Computed values

Formula & Space group & System & Theory & Remark & Formation energy [eV per atom] \\
\hline
PtAu & P4/mmm, tetragonal & - & optB88-vdW & doubtful: it includes the strain energy of another functional's geometry & 0.07 \\
InAlS$_3$ & R32, rhombohedral & - & PBE+D3 & - & -0.88 \\
Hf2ZrSSe5 & Cm & sheet, 1 layer & rev-vdW-DF2 & - & -1.35 \\
HfZrNbN3 & Imm2 & - & GGA-PBEsol & - & -1.73 \\